Compound, Symmetry, Case, Method, Remark, Result
free pair of neutral molybdenum and tantalum atoms, -, "lowest state identified, negative values mean the tantalum end is negative", scalar-relativistic r²SCAN, -, dipole at 0.8 Å internuclear separation -0.79 D; dipole at 0.9 Å internuclear separation -0.25 D; dipole at 1 Å internuclear separation -0.09 D; dipole at 1.1 Å internuclear separation -0.16 D; dipole at 1.2 Å internuclear separation -0.46 D; dipole at 1.3 Å internuclear separation -0.91 D
electron-impact fragmentation of NiClBr gas into the cation NiCl⁺ and the atomic anion Br⁻, -, -, r²SCAN-D4//ωB97X-D3(BJ), not checked against measurements, "E_th (thermochemical, 0 K) 9.26 eV"
oxygen vacancy in amorphous In–Ga–Zn–O (In:Ga:Zn = 5:1:3), -, "sample #4 (168 atoms), Fermi level at the CBM, relative to ½O2", HSE06, a learned potential made the glass; not checked against measurements; corrected for the glass's own relaxation, ΔE_f(min) + ΔE_m(long-range) for charge state +2 3.32 eV
Pca2_1 HfO2 (011) slab in vacuum (4 cation layers), -, "polar c axis, 1×2 supercell, 1 O²⁻ added to the positive surface and as many removed from the negative surface per 74 Å² cell, surfaces labeled by the as-cut polarization", r²SCAN+rVV10, "not checked against measurements; the film left that phase as it relaxed, and what it became depends on the search", "excess normal force per unit width per face along the 5.22 Å cell edge (positive in tension) -2.56 N/m; surface excess stress per side of the slab, at right angles to the 5.22 Å cell axis (negative if compressive) 3.39 N/m; magnitude of the excess shear stress per face along the 5.22 Å cell edge 0.25 N/m"
aqueous cleavage of the Si-O bond of Si(C2H5)(OH)2-OSiH3 (a cluster model of a low-k film or a silane's monolayer) by HF with H3O⁺, -, "3 additional explicit water molecules, 1 M preassociated etchant, associative pathway", PBE0-D3(BJ)/SMD//B3LYP-D4, this method missed its lab check, "reactant-complex free energy at 25 °C, referenced to the free reactants 9.4 kJ/mol; free energy of TS1 with respect to the isolated reactants at 25 °C (Si–F formation with 3 H transfers) 66.7 kJ/mol; G_rel of the 1st intermediate (adduct, T = 25 °C, referenced to separated reactants) 34.0 kJ/mol; ΔG‡(TS2, H transfer) measured from the separated reactants at 25 °C 57.3 kJ/mol; relative Gibbs energy of the adduct INT2 (25 °C, separated reactants as zero) 50.3 kJ/mol; free energy of the third transition state (Si-O bond breaking with hydrogen transfer) with respect to the isolated reactants at 25 °C 55.9 kJ/mol"
non-crystalline In–Ga–Zn oxide with [In]:[Ga]:[Zn] = 2:1:1, -, "O atom (bonded to 3 In and 1 Ga; 3.79 Å from the defect) at an O vacancy holding two H (charge +2; as one H on metal and a hydroxyl; the missing O was bonded to 3 In and 1 Zn; nearest metals Zn at 1.8 Å, In at 2.1 Å, In at 2.4 Å, In at 2.4 Å and Ga at 3.8 Å)", HSE06 on r²SCAN geometries, "such values missed their lab check; a learned potential made the glass; the sign means little, as η is near 1", ¹⁷O quadrupole coupling constant (C_Q) 1.43 MHz
interstitial C at the asymmetric 64° grain boundary (8 -9 1 12)/(3 2 -5 -18) in hcp Ru, -, "site ranked 44 of 106 from the most stable by a learned potential, 0.8 solute atoms per nm²", LAK + Landauer transport, the same calculation in r2SCAN missed its lab check on pure metals' clean boundaries, impurity-induced excess boundary resistance (resistance × area) 0.036 fΩ m²; specific resistance (resistance × area) 0.735 fΩ m²; mean electron reflection probability for incidence from the (8 -9 1 12) grain 55.1 %; mean electron reflection probability for incidence from the (3 2 -5 -18) grain 56.9 %; area-normalized Landauer conductance 0.7621 ×10¹⁵ S/m²
OH-covered Si-terminated Mo5Si3(110), -, supercell area of 1.01 nm², r²SCAN+rVV10//rev-vdW-DF2, not checked against measurements; at best metastable in rev-vdW-DF2, "adsorbate formation energy averaged over the layer, 15.9 nm⁻², with chemical potentials set by H2O(g) and H2(g) -0.79 eV"
AlNiZr, "P-62m, #189", r²SCAN geometry, LAK + Boltzmann transport with a constant mean free path, the same calculation in r2SCAN missed its lab check; so anisotropic that a polycrystal's value can lie far from the mean, apparent charge-carrier density from the modulus of the mean Hall constant at 295 K 0.180 ×10²² cm⁻³
the gas-phase reaction Ta(OtBu)5 → Ta(OtBu)4 + OtBu, -, -, r²SCAN-D4//PBE0-D3(BJ), not checked against measurements, bond dissociation enthalpy at 298 K 397.1 kJ/mol
fourth intermediate in the aqueous cleavage of the Si-N bond of Si(NH2)3-N(CH3)SiH3 (a cluster model of SiCN) by acid hydrolysis with H3O⁺, -, "3 further explicit waters, etchant at 1 mol/L, associative path; at this point: adduct", ωB97M-V/SMD//B3LYP-D4, -, Si-N Wiberg bond order (bond to the leaving group) 0.65; IAO charge on the central Si atom 1.72 e; IAO-derived partial atomic charge on the N being displaced -1.01 e
amorphous In-Ga-Zn oxide (In:Ga:Zn = 2:2:1), -, "O atom (bonded to 1 In and 2 Ga at 1.85 to 2.28 Å), defect-free, quenched sample 7", LAK on r²SCAN geometries, such values missed their lab check; a learned potential made the glass, ¹⁷O quadrupole coupling constant (C_Q) 5.61 MHz
the gas-phase ion-pair formation e⁻ + NiOCl → NiO⁺ + Cl⁻ + e⁻, -, -, PBE0-D3(BJ)//ωB97X-D3(BJ), not checked against measurements, "E_th (thermochemical, 0 K) 9.24 eV"
amorphous In-Zn oxide (In:Zn = 1:3), -, "Zn atom (bonded to 4 O and 1 H; to 5 O without the defect; 1.72 Å from the defect) at an O vacancy holding two H (charge 0; as two H on metals; the missing O was bonded to 2 In and 2 Zn; nearest metals Zn at 1.9 Å, Zn at 2.3 Å, In at 2.4 Å, In at 2.6 Å and Zn at 2.7 Å)", r2SCAN, such values missed their lab check; a learned potential made the glass; includes a lasting rearrangement of the glass, ⁶⁷Zn C_Q 13.7 MHz; EFG tensor asymmetry 0.47
α-quartz SiO2(0001) with 9.7 geminal silanols per nm², -, "C atom (in C8H25N4Zr; bonded to 3 H and N; one of 8 alike) of reacted Zr(NMe2)4 (turned into C8H25N4Zr (with H from the slab, on O)), coverage 0.70 per nm²", PBEsol ΔSCF on r²SCAN+rVV10 geometries, "its lab check passed, but had no case like this; other products may be lower", "C 1s core ionization energy (relative to the vacuum level of the surface with no adsorbate, calibrated using one experimental peak) 290.63 eV"
Hf2Si, I4/mcm, 0.2 at.% excess Hf, r²SCAN + transition-state theory with r²SCAN vibrations, this method missed its lab check on diffusion in compounds; a lower path may exist, "in-plane (basal) diffusion activation energy Q of Hf at 300 °C (net atomic transport, not tracer) 5.92 eV; log10 D of Hf (D in cm²/s, net transport, not tracer) at 100 °C, perpendicular to the c axis -82.2; log10 D of Hf (D in cm²/s, net transport, not tracer) at 300 °C, perpendicular to the c axis -54.3; log10 D of Hf (D in cm²/s, net transport, not tracer) at 400 °C, perpendicular to the c axis -46.5; D_0 of Hf for net transport (not tracer), ⟂ c 0.007 cm²/s; activation volume for Hf diffusion perpendicular to the c axis, net transport rather than tracer 0.77 atomic volumes"
gas-phase dissociative ionization e⁻ + AlCl(OSiMe3) → Al(OSiMe3)⁺ + Cl + 2 e⁻, -, -, r²SCAN-D4//ωB97X-D3(BJ), not checked against measurements, "E_th (thermochemical, 0 K) 11.59 eV"
AlNi, "Pm-3m, #221", (111) equi-biaxial tensile straining with free Poisson relaxation perpendicular to the plane, r2SCAN, past the first instability in r2SCAN, mean in-plane true stress σ_∥ (biaxial ε = 10%) 25.8 GPa; mean in-plane true stress σ_∥ (biaxial ε = 12%) 28.1 GPa; mean in-plane true stress σ_∥ (biaxial ε = 14%) 29.7 GPa; mean in-plane true stress σ_∥ (biaxial ε = 16%) 30.7 GPa; mean in-plane true stress σ_∥ (biaxial ε = 18%) 31.1 GPa; mean in-plane true stress σ_∥ (biaxial ε = 20%) 31.1 GPa
oxygen interstitial (O_i) in amorphous In-Ga oxide with In:Ga = 2:1, -, "at a site where it rests at charge 0 as a peroxide ion, with O bonded to In at 2.14 Å, In at 2.15 Å, and O bonded to In at 2.27 Å, In at 2.28 Å, In at 2.63 Å, Fermi level at the conduction band minimum, against ½O2", HSE06, "a learned potential made the glass; not checked against measurements, and a related check on crystals missed; a single hole may be bound too weakly; one site in one model; a lower form of another sort isn't counted", energy of formation for charge state -1 0.76 eV
"HBr/β-Ga2O3(010) adsorption system, bare surface", -, "intact molecule, surface coverage 0.73 nm^-2", r²SCAN+rVV10, "not checked against measurements; the surface is metastable, as it has a lower form; at best metastable, as a reacted form is lower in r2SCAN+rVV10", adsorption energy E_ads (negative = exothermic) -0.74 eV
amorphous ternary oxide containing indium and gallium in a mole ratio of 1 to 5, -, "O atom (bonded to 1 In and 2 Ga; 3.11 Å from the defect) at an O vacancy holding one H (charge +1; as H on metal; the missing O was bonded to 1 In and 2 Ga; nearest metals Ga at 1.8 Å, In at 2.2 Å, Ga at 2.3 Å, Ga at 3.4 Å and Ga at 3.7 Å)", r2SCAN, such values missed their lab check; a learned potential made the glass, ¹⁷O quadrupole coupling constant (C_Q) 4.69 MHz; EFG tensor asymmetry 0.79
Ruddlesden-Popper Sr3Ti2O7, -, "stress-free, space group I4/mmm, the ideal Ruddlesden-Popper cell's axes a ≤ b", PBEsol on r²SCAN+rVV10 geometries, this method missed its lab check, optical dielectric constant ε_opt (E ∥ a) 5.54; ε_∞ (E ∥ b) 5.54; clamped-ion dielectric constant in the c direction 5.26
free pair of neutral carbon and gallium atoms, -, lowest-energy electronic state found, scalar-relativistic r²SCAN, -, ΔE from the lowest to the next-lowest electronic configuration found at R = 1 Å 0.07 eV; ΔE from the lowest to the next-lowest electronic configuration found at R = 1.1 Å 0.54 eV; ΔE from the lowest to the next-lowest electronic configuration found at R = 1.4 Å 0.45 eV; ΔE from the lowest to the next-lowest electronic configuration found at R = 1.5 Å 0.07 eV; ΔE from the lowest to the next-lowest electronic configuration found at R = 1.6 Å 0.51 eV
wurtzite-structure AlN containing 4.17 at.% strontium and 4.17 at.% tin relative to total cations, -, "zero pressure, one Al44Sr2Sn2N48 SQS", r2SCAN, not checked against measurements, unit-cell edge length a 3.159 Å; unit-cell parameter c 5.053 Å
"dissociative electron ionisation of an isolated AlFI2 molecule into AlI2⁺, atomic fluorine and 2 outgoing electrons", -, -, r²SCAN-D4//ωB97X-D3(BJ), not checked against measurements, "E_th (thermochemical, 0 K) 13.61 eV"
gas-phase dissociative ionization e⁻ + Mo(NtBu)(OH) → Mo(OH) + NtBu⁺ (rearranged) + 2 e⁻, -, -, ωB97M-V//ωB97X-D3(BJ), not checked against measurements, "E_th (thermochemical, 0 K) 10.74 eV"
low-density amorphous InGaZnO4 (mass density 5.24 g/cm³) containing an H_i defect, -, "sample #8 (168 atoms), Fermi level at the CBM, relative to ½H2", HISS, a learned potential made the glass; not checked against measurements; includes a lasting rearrangement of the glass, formation energy of a hydroxyl with two nearby trapped electrons at the most stable site in charge state -1 0.00 eV
non-crystalline In–Ga–Zn oxide with [In]:[Ga]:[Zn] = 1:4:1, -, "O atom (bonded to 1 Ga and 2 Zn at 1.82 to 2.02 Å), defect-free, melt-quenched sample 2", r²SCAN with semicore states, such values missed their lab check; a learned potential made the glass, ¹⁷O quadrupole coupling constant (C_Q) 4.37 MHz
free pair of neutral hafnium and tantalum atoms, -, lowest-energy electronic state found, scalar-relativistic r²SCAN, -, highest occupied molecular orbital energy at a separation of 1.5 Å -2.94 eV; highest occupied molecular orbital energy at a separation of 1.6 Å -2.66 eV; highest occupied molecular orbital energy at a separation of 1.8 Å -3.66 eV; highest occupied molecular orbital energy at a separation of 2 Å -3.23 eV; highest occupied molecular orbital energy at a separation of 2.2 Å -3.93 eV
wurtzite Al0.67Sc0.33N with Lu on 2.08% of the cation sites, -, "stress-free, one quasi-random Al31Sc16LuN48 cell, single domain", r²SCAN+rVV10, -, e33^clamped-ion -0.50 C/m²; internal-strain term of e33 3.06 C/m²; clamped-ion elastic modulus C33 359 GPa
GaN, -, "pair made of F at an interstitial site and a vacant Ga site, charge -1, spin 1/2, about C1 symmetry, nucleus: N with 4 Ga at 1.94 to 1.96 Å, 2.92 Å from the atom with the most spin", HSE06, -, p-orbital spin population in the atom's PAW sphere 0.027 electrons
Cl adatom on the Mo(110) surface with an initial N areal density of 7.1 nm⁻², -, supercell area of 1.12 nm², RPBE//rev-vdW-DF2, "the same calculation in rev-vdW-DF2 missed its lab check on clean surfaces; the layer rearranges into a higher form than its reference, and a lower one may exist", E_ads (negative if bound) -3.16 eV; adsorption energy relative to that on the clean surface (positive = destabilized) 0.67 eV